[HSE06 + transition-state theory with a kT/h prefactor] C adatom with one dangling bond and three Si back-bonds, positioned over a second-layer C, near the 4H-SiC/nitrided SiO2 interface on the polar faces, 0.5 Å into the amorphous SiO2 from interface 1, the Si face, (0001), of 4H-SiC against nitrided SiO2, total charge 0, reaction: C-H → bare C + H in a nearby bond (remark: one path at one site in one model; more than one step, with one saddle converged; a lower spin state wasn't relaxed; this method missed its lab check): log₁₀ of the forward reaction rate (s⁻¹) including zero-point energy at 125 °C = -55.3, log₁₀ of the forward reaction rate (s⁻¹) including zero-point energy at 400 °C = -27.2